When La₂NiS (space group R-3m, no. 166) is calculated with r2SCAN+rVV10, the D_calc is 6.01 g/cc, the ΔE vs. competing phases is 142 meV atom⁻¹, the atomisation energy per atom is 5.33 eV per atom and the electronic DOS g(E_F) is 0.41 per eV per atom.
We ran DFT-r2SCAN on MnBe₂Si (space group R3m, no. 160) and found that its D_calc is 3.90 g/cc, its ΔE vs. competing phases is 219 meV atom⁻¹, its atomisation energy per atom is 3.90 eV per atom and its electronic DOS g(E_F) is 0.35 per eV per atom.
We ran DFT-r2SCAN on Ca₂Zr₃O₈ (space group C2/m, no. 12) and found that its D_calc is 4.30 g/cc, its ΔE vs. competing phases is 59 meV atom⁻¹ and its atomisation energy per atom is 6.95 eV per atom.
We ran DFT-r2SCAN on beta-DyAl3 (space group R-3m) and found that its D_calc is 5.31 g/cc, its ΔE vs. competing phases is 8 meV atom⁻¹ and its electronic DOS g(E_F) is 0.27 per eV per atom. Experimentally, DyAl3 (phase not stated) has a density of 5.267 g/cm³ (X-ray density).
When ScAlN2 (space group Pna21) is calculated with r2SCAN+rVV10, the D_calc is 3.44 g/cc, the ΔE vs. competing phases is 191 meV atom⁻¹ and the atomisation energy per atom is 6.16 eV per atom.
We ran DFT-r2SCAN on KGe3As3 (space group Pnma) and found that its D_calc is 4.24 g/cc, its ΔE vs. competing phases is 18 meV atom⁻¹ and its atomisation energy per atom is 3.27 eV per atom.
We ran DFT-r2SCAN on Nd2ZnSi3 (space group Imm2) and found that its D_calc is 5.88 g/cc, its ΔE vs. competing phases is -19 meV atom⁻¹ and its electronic DOS g(E_F) is 0.17 per eV per atom.
We ran DFT-r2SCAN on BaSiO3 (space group P212121) and found that its D_calc is 4.41 g/cc, its ΔE vs. competing phases is 15 meV atom⁻¹ and its atomisation energy per atom is 6.27 eV per atom. Measurements on BaSiO3 (P212121) find a density of 4.44 g/cm³.
We ran DFT-r2SCAN on La₂HfN₃ (space group C2/c, no. 15) and found that its D_calc is 7.90 g/cc, its atomisation energy per atom is 6.35 eV per atom and its electronic DOS g(E_F) is 0.118 per eV per atom.
We ran DFT-r2SCAN on HfZrCN (space group R3m, no. 160) and found that its D_calc is 9.97 g/cc, its ΔE vs. competing phases is 8 meV atom⁻¹, its atomisation energy per atom is 7.66 eV per atom and its electronic DOS g(E_F) is 0.23 per eV per atom.
We ran r2SCAN+rVV10 on PrIrI (space group P-3m1) and found that its D_calc is 8.17 g/cc, its ΔE vs. competing phases is -24 meV atom⁻¹ and its electronic DOS g(E_F) is 0.30 per eV per atom.
When Ti₅Co₃ (space group P4/mmm, no. 123) is calculated with DFT-r2SCAN, the D_calc is 6.09 g/cc, the ΔE vs. competing phases is 10 meV atom⁻¹, the atomisation energy per atom is 5.00 eV per atom and the electronic DOS g(E_F) is 0.65 per eV per atom.
We ran r2SCAN+rVV10 on IrGa₁₅Bi₈P₈ (space group C2, no. 5) and found that its D_calc is 6.60 g/cc, its ΔE vs. competing phases is 158 meV atom⁻¹, its atomisation energy per atom is 3.34 eV per atom and its electronic DOS g(E_F) is 0.12 per eV per atom.
When Sc6Al2O (space group P-3m1) is calculated with DFT-r2SCAN, the D_calc is 3.28 g/cc, the ΔE vs. competing phases is 4 meV atom⁻¹, the atomisation energy per atom is 4.80 eV per atom and the electronic DOS g(E_F) is 0.62 per eV per atom.
We ran r2SCAN+rVV10 on MgZn₃Te₄ (space group P-4m2, no. 115) and found that its D_calc is 5.16 g/cc, its ΔE vs. competing phases is 12 meV atom⁻¹ and its atomisation energy per atom is 2.76 eV per atom.
When Tb₁₆FeP₁₅ (space group Im-3m, no. 229) is calculated with DFT-r2SCAN, the D_calc is 6.85 g/cc, the ΔE vs. competing phases is 62 meV atom⁻¹ and the electronic DOS g(E_F) is 0.21 per eV per atom.